Computed values

Compound & Symmetry & Method & Result \\
\hline
GeSiAs$_2$O & Cc & LDA & electron effective mass 0.34 m0 \\
oP10-chromium tetraboride & - & r2SCAN+rVV10 & electronic DOS in a window of about ±0.4 eV centered on the Fermi energy 0.107 states/eV per atom \\